Calculated properties

Formula & Space group & Theory & Mean distance from the Hg site to its 3 nearest neighbours [Å] \\
\hline
Y3Hg4Al2 & C2/m & r2SCAN & 2.776 \\